Computed values

With DFT (PBEsol), we obtain for FeCoSi4 (R-3m) (under uniaxial strain of +2.4% in the [1-100] direction, other dimensions fixed) a computed VBM–CBM gap of 0.0 eV.

With DFT (PBE), we obtain for TaNbSe5 (I4mm) a cell volume per atom of 40 A^3/atom.

With PET-OMat-S+D3(BJ) (machine-learned potential), we obtain for W2Mo2S3Se5 (Cm) ((100) in-plane biaxial strain of -1%) a ΔE vs. the undeformed cell of 2.634 meV/atom and an average of the two in-plane principal stresses (tension taken as positive) of -2.301 GPa.

With PET-MAD-S 1.6 (machine-learned potential), we obtain for GaAlSb2 (P-4m2) a B_0 of 50 GPa.